DFT results

Within DFT-PBEsol, the (110) face of Ti3SiO in #63 (11.9 Å thick film) is found to have a vacuum work function of 3.67 eV.
A (110)-oriented film of V-Ni compound VNi (approx. thickness: 9 Å, orientation: {100} (parent cubic basis)) was studied in DFT-PBEsol, where its vacuum work function equals 4.40 eV.
Within DFT-r2SCAN, the (110) face of V-W-Pd compound VWPd4 in #123 (5.8 Å thick film) is found to have a vacuum work function of 4.62 eV.
Within DFT (LDA), the (100) face of Ti-Ni-Al compound TiNi2Al5 in #139 (7.8 Å thick film) is found to have a vacuum work function of 4.57 eV.
Within SCAN+rVV10, the (010) surface of Sc6Te2Se in C2/m (7.6 Å film) is found to have a vacuum work function of 3.16 eV.
Within N12, the (11-20) face of WTiSi2C4 in #156 (4.7 Å thick film) is found to have a vacuum work function of 4.11 eV.
The (010) face of scandium rhodium selenide (Sc7Rh2Se2) in #44 (21.0 Å thick film) was studied in vdW-DF3-opt2, where its vacuum work function equals 4.03 eV.
Within DFT-PBEsol, the (001) face of WSTe in #216 (10.2 Å thick film) is found to have a vacuum work function of 4.81 eV.
Within SOGGA, the (110) face of Ir-Cu-Al compound Ir4CuAl5 in #123 (6.3 Å thick film) is found to have a vacuum work function of 5.00 eV.
Within r2SCAN+SOC, the (100) face of zirconium rhodium copper silicide (ZrRhCuSi2) in #119 (7.5 Å thick film) is found to have a vacuum work function of 4.45 eV.
Within DFT-PBEsol, a (100)-oriented film of V-Rh compound V4Rh5 (approximately 8 Å thick, {110} in cubic notation, with cobalt replacing the outermost rhodium) is found to have a vacuum work function of 4.35 eV.
The (101) face of Y-Ru-Ni compound Y5Ru4Ni in #123 (6.6 Å thick film) was studied in DFT-HSE06, where its vacuum work function equals 3.34 eV.